Computed values

B1 MgO, arsenic-on-oxygen substitution, charge state -1, free-carrier scattering neglected, defect concentration 1 × 10²⁰ cm⁻³ by HSE06 (partly with r2SCAN force constants) + T-matrix and Boltzmann transport (remark: the same calculation in r2SCAN missed its lab check on dopants that give free carriers; the defect's scattering is probably a little low) -> relative reduction in κ$_{ph}$ (300 K) 34 %, additional thermal resistivity at 300 K 9.5 m K/kW
amorphous In-Ga mixed oxide with a molar In-to-Ga ratio of 2:1, O atom (bonded to 2 In and 2 Ga; 3.39 Å from the defect) at an O vacancy (charge 0; the missing O was bonded to 2 In and 1 Ga; nearest metals In at 1.5 Å, In at 1.8 Å, Ga at 1.9 Å, Ga at 3.5 Å and In at 3.6 Å) by LAK on r2SCAN geometries (remark: such values missed their lab check; a learned potential made the glass; the sign means little, as η is near 1) -> nuclear quadrupole coupling constant C_Q of ¹⁷O -2.84 MHz
CrB-type AlHf (space group No. 63), r2SCAN-optimized geometry with lattice parameters a < c < b by r2SCAN meta-GGA -> ballistic conductance per unit area across the (001) plane 0.432 ×10¹⁵ S/m², ballistic conductance per unit area across the (100) plane 0.831 ×10¹⁵ S/m², ballistic conductance per unit area across the (010) plane 0.410 ×10¹⁵ S/m², ballistic conductance per unit area across the (110) plane 0.813 ×10¹⁵ S/m², ballistic conductance per unit area across the (101) plane 0.743 ×10¹⁵ S/m², ballistic conductance per unit area across the (011) plane 0.428 ×10¹⁵ S/m²
Y-doped layered hexagonal Al$_{0.75}$Sc$_{0.25}$N (8.33% of cation sites, layers held flat), fully relaxed, single Al$_{32}$Sc$_{12}$Y$_4$N$_{48}$ SQS by DFT-LDA (remark: not checked against measurements) -> energy relative to the wurtzite-type (B4) structure 79.0 meV per formula unit
a Ge dangling bond (backed by three O) with P in place of the Ge near the interface of nitrided GeO2 on Ge(001), 5.1 Å into the amorphous GeO2 from interface 1 by TASK (remark: one site in one model; shallow levels aren't counted) -> thermodynamically stable charge state across the entire band gap of Ge 0.00 e
isolated slab with 6 metal-atom layers built from bulk ferroelectric Pca21 ZrO$_2$ in the (101) orientation, polar c axis, 37 Å² surface cell with 3 H$_2$O adsorbed per face and 1 H⁺ moved from the P+ face to the P− face by r2SCAN+rVV10 (remark: not checked against measurements) -> surface stress f along the 5.06 Å cell axis (f > 0 for tension) -0.26 N/m, in-plane surface stress normal to the 5.06 Å lattice vector (positive = tensile) -0.33 N/m, abs. shear surface stress (along the 5.06 Å cell axis) 0.72 N/m
the gas-phase dissociation RhMe(CO) → Rh(CO) + CH3 by CCSD(T)//ωB97X-D3(BJ) (remark: not checked against measurements; some of this molecule's thresholds have a large triples correction) -> bond strength (BDE, 0 K) 2.40 eV
gaseous SiBr3 by PBE0-D3(BJ) -> r(Si-Br) between the central atom and the ligand 2.213 angstrom, IAO atomic charge at the Si center 0.61 e, Bader charge of the central Si atom 1.94 e
bare (111)-oriented copper surface, Ge atom (in GeH3; bonded to 3 H, and to 3 Cu of the surface) of reacted GeH4 (split into GeH3 (on Cu) and H (on Cu)), coverage 1.14 × 10¹⁴ cm⁻² by RPBE ΔSCF on r2SCAN+rVV10 geometries (remark: its lab check passed, but had no case like this; a 3p hole stands in for the 3d one; other products may be lower) -> Ge 3d5/2 core-level binding energy relative to E$_F$ (calibrated against one experimental peak) 29.39 eV
AlMe3 adsorbed on amorphous SiO2 with 4.1 OH per nm², coverage 0.69 per nm², reacted: split into AlC2H6 (on O) and CH3 (on Si), 1 Al-C bond opened by r2SCAN+rVV10 (remark: this method missed its lab check; one small patch, and a learned potential made the glass; counts from the monomer, though the vapour can be largely dimers; the surface is metastable, as it has a lower form; other products may be lower) -> reactive chemisorption energy, gas-phase reference (negative = exothermic) -2.37 eV
gas-phase dissociation NtBu⁺ (rearranged) → tBu⁺ + N, parent molecule: tert-butylnitrene by ωB97M-V//ωB97X-D3(BJ) (remark: not checked against measurements) -> dissociation energy D_0 3.72 eV
4H-SiC (space group No. 186), tantalum-on-carbon substitution, site 2a, first coordination shell 4 × Si, average site–Si distance 1.89 Å by DD-RSH-CAM (remark: spin-orbit coupling matters here, and is left out; less sure for a partly filled d or f shell) -> trap level E$_t$ − E$_v$ (−/0) 2.86 eV, trap depth E$_c$ − E$_t$ (−/0) 0.48 eV
borophosphosilicate glass with a 3:2:14 molar ratio of boron to phosphorus to silicon (model composition Si$_{28}$B$_6$P$_4$O$_{75}$), one H2 molecule by r2SCAN+rVV10 (remark: not checked against measurements; the glass is a bond-switching model) -> solution energy E$_{sol}$ at the lowest-energy site (gas-phase reference, negative = bound, median over 5 simulation cells) -0.13 eV, ZPE-corrected solution energy at the most stable site (relative to the free gas, negative if bound, median of 5 cells) -0.07 eV
the aqueous reaction HF + SiH(OH)2(GeH3) → SiF(OH)2(GeH3) + H2, undissociated molecules at 1 mol/L in pure water, no explicit solvent by LC-ωPBE-D3(BJ)/SMD//B3LYP-D4 (remark: checked against only a few measurements; the continuum hydrates HF too weakly) -> change in Gibbs energy on reaction at 25 °C -120.7 kJ mol⁻¹
amorphous In-Zn mixed oxide with a molar In-to-Zn ratio of 1:3, Zn atom (bonded to 4 O; 3.95 Å from the defect) at an O vacancy (charge 0; the missing O was bonded to 1 In and 3 Zn; nearest metals Zn at 1.7 Å, Zn at 1.9 Å, In at 2.2 Å, Zn at 2.4 Å and Zn at 3.1 Å) by r2SCAN meta-GGA (remark: such values missed their lab check; a learned potential made the glass; it may ionize in a larger cell) -> nuclear quadrupole coupling constant C_Q of ⁶⁷Zn 20.0 MHz, η$_Q$ 0.88
interstitial H near the interface of amorphous Al2O3 on amorphous InGa3Zn2O8, 0.6 Å into the amorphous Al2O3 from interface 1, bonded to 1 O at charge +1, bonded to 2 O at charge -1 by HSE06 hybrid DFT (remark: one site in one model; a metastable level; the H stays a proton, with its electrons on the stack's own atoms; this method missed its lab check) -> (0/-1) charge transition level above the VBM of amorphous InGa$_3$Zn$_2$O$_8$ 2.01 eV, energy from the 0/-1 transition level up to the amorphous InGa$_3$Zn$_2$O$_8$ CBM 0.85 eV, (0/-1) charge transition level above the VBM of amorphous Al$_2$O$_3$ 1.74 eV, energy from the 0/-1 transition level up to the amorphous Al$_2$O$_3$ CBM 3.70 eV